Calculated properties

Q: What does HISS give for InGa2BAs4 (R3m, #160) ((0001) in-plane biaxial strain of -2.4%)?
A: The E_strained − E_unstrained is 14.01 meV per atom and the half-trace of the in-plane stress tensor (compression negative) is -4.536 GPa.

Q: What does r2SCAN give for Na2MgHgF6 (R3) (-0.5% uniaxial strain along [1-100])?
A: The E_strained − E_unstrained is 0.061 meV per atom and the uniaxial stress (tension positive) is -0.291 GPa.

Q: What does rMS-RPBEl give for Al2NP (Pmn21) (+3% biaxial strain in the (001) plane, other dimensions held)?
A: The E_strained − E_unstrained is 24.65 meV per atom and the half-trace of the in-plane stress tensor (compression negative) is 8.412 GPa.

Q: What does r2SCAN+D4 give for CaMgS2 (P4/mmm, #123) ((001) in-plane biaxial strain of +2.4%)?
A: The E_strained − E_unstrained is 11.49 meV per atom and the half-trace of the in-plane stress tensor (compression negative) is 3.474 GPa.

Task: estimate the r2SCAN result for hexagonal ZnSe ([11-20] axis strained by +1%, remaining dimensions unchanged).
Answer: E_strained − E_unstrained 0.744 meV per atom and uniaxial stress (tension positive) 1.039 GPa

Task: estimate the PBEsol result for Cu2ZnSnSe4 (I-42m, #121) (+2% biaxial strain parallel to (110), zero out-of-plane strain).
Answer: E_strained − E_unstrained 8.207 meV per atom and half-trace of the in-plane stress tensor (compression negative) 2.779 GPa

Task: estimate the MACE-MPA-0+D3(BJ) (machine-learned potential) result for AgAlTe2 (I-42d, #122) ((110) in-plane biaxial strain of +0.8%).
Answer: E_strained − E_unstrained 0.815 meV per atom and half-trace of the in-plane stress tensor (compression negative) 0.541 GPa

Q: What does MACE-MPA-0 (machine-learned potential) give for AlSn3Cu2 (Fmm2) (-2.4% uniaxial strain along [010])?
A: The E_strained − E_unstrained is 1.842 meV per atom and the uniaxial stress (tension positive) is -1.230 GPa.

Q: What does PET-OMAD-S (machine-learned potential) give for InAl3As2Sb2 (R3m) (+3% biaxial strain in the (0001) plane, other dimensions held)?
A: The E_strained − E_unstrained is 19.04 meV per atom and the half-trace of the in-plane stress tensor (compression negative) is 3.492 GPa.

Q: What does PBEsol give for Sr2ScSbO6 (I4/m, #87) ((110) in-plane biaxial strain of -0.8%)?
A: The E_strained − E_unstrained is 1.790 meV per atom and the half-trace of the in-plane stress tensor (compression negative) is -2.819 GPa.

Q: What does r2SCAN+rVV10 give for Mg4SnSe2Te3 (R3m) (+1% biaxial strain in the (0001) plane)?
A: The E_strained − E_unstrained is 1.592 meV per atom and the half-trace of the in-plane stress tensor (compression negative) is 1.007 GPa.

Task: estimate the r2SCAN+D3(BJ)-ATM result for Sn3Si5GeC3 (Cm) (+3% biaxial strain in the (001) plane, other dimensions held).
Answer: E_strained − E_unstrained 25.49 meV per atom and half-trace of the in-plane stress tensor (compression negative) 7.012 GPa

Q: What does CHGNet 0.3.0+D3(BJ) (machine-learned potential) give for BN (F-43m) (+4.5% shear strain between [110] and [001])?
A: The E_strained − E_unstrained is 9.622 meV per atom and the shear stress is 11.98 GPa.

Q: What does r2SCAN give for Hg2Cd2Se3Te (Pm) (-1.5% biaxial strain in the (100) plane)?
A: The E_strained − E_unstrained is 3.394 meV per atom and the half-trace of the in-plane stress tensor (compression negative) is -1.186 GPa.

Task: estimate the PBEsol result for Ba2AuP (Fm-3m, #225) ((111) in-plane biaxial strain of -0.75%).
Answer: E_strained − E_unstrained 0.817 meV per atom and half-trace of the in-plane stress tensor (compression negative) -0.608 GPa

Q: What does optB88-vdW give for Cd5S3Te2 (I-4m2, #119) (-0.75% uniaxial deformation along [001])?
A: The E_strained − E_unstrained is 0.109 meV per atom and the uniaxial stress (tension positive) is -0.147 GPa.

Task: estimate the PBEsol result for GaAl2P2Sb (I-4m2) (-1.2% uniaxial strain along [001]).
Answer: E_strained − E_unstrained 0.806 meV per atom and uniaxial stress (tension positive) -0.873 GPa

Q: What does PBEsol+D3 give for Cs2SrCdCl6 (Fm-3m, #225) (+1.6% biaxial strain parallel to (110), zero out-of-plane strain)?
A: The E_strained − E_unstrained is 3.626 meV per atom and the half-trace of the in-plane stress tensor (compression negative) is 1.122 GPa.

Task: estimate the TM result for In4GaP2Sb3 (R3m, #160) ((0001) in-plane biaxial strain of +1%).
Answer: E_strained − E_unstrained 1.744 meV per atom and half-trace of the in-plane stress tensor (compression negative) 1.008 GPa

Task: estimate the MACE-MPA-0 (machine-learned potential) result for AuZn5 (P-62m, #189) ((0001) in-plane biaxial strain of -0.5%).
Answer: E_strained − E_unstrained 0.163 meV per atom and half-trace of the in-plane stress tensor (compression negative) -0.349 GPa

Q: What does PET-OMat-S (machine-learned potential) give for Cr3WSb8 (P422, #89) ((110) in-plane biaxial strain of -1.2%)?
A: The E_strained − E_unstrained is 4.969 meV per atom and the half-trace of the in-plane stress tensor (compression negative) is -3.122 GPa.

Task: estimate the PET-OMat-S (machine-learned potential) result for Ag5Sn (P-62m, #189) ((0001) in-plane biaxial strain of +1%).
Answer: E_strained − E_unstrained 1.390 meV per atom and half-trace of the in-plane stress tensor (compression negative) 1.154 GPa

Q: What does PBEsol give for Ba2AlNbO6 (Fm-3m, #225) (-2.4% uniaxial deformation along [111])?
A: The E_strained − E_unstrained is 7.205 meV per atom and the uniaxial stress (tension positive) is -7.780 GPa.

Q: What does GFN1-xTB (tight binding) give for B5N3PAs (Imm2, #44) (strained +2.25% in shear between [001] and [100])?
A: The E_strained − E_unstrained is 3.059 meV per atom and the shear stress is 5.189 GPa.